1. C at the Σ3 (112)[1-10] symmetric tilt grain boundary (coherent twin) in bcc Mo, 1.37 solute atoms per nm²: RPBE (remark: the same calculation in r2SCAN missed its lab check) segregation energy from its most stable site in bulk Mo (negative if bound) (most stable site) -1.23 eV